[DFT (LDA)] Pt2NiAl4 [R-3m], (10-10)-oriented surface, 6.0 Å thick film: electronic density of states near the Fermi level (within about 0.2 eV) = 0.427 states/eV per atom
[DFT-HSE06] MnFeSi [P-62m]: electronic density of states near the Fermi level (within about 0.2 eV) = 0.232 states/eV per atom, electron spin polarization in an energy window around EF = -58.11 %, max. atomic spin moment ms = 3.458 Bohr magnetons
[DFT-HSE06] CaLa2Ni4Ga2 [C2/m], Co_Ni defect (4-fold site), 1 out of 12: substitution energy E_sub = 1.25 eV
[r2SCAN+SOC] La2Rh4Ge3Si [P-4m2], neutral Ge-on-Rh antisite (site 1 of 3), 40-atom cell: electronic density of states near the Fermi level (within about 0.4 eV) = 0.583 states/eV per atom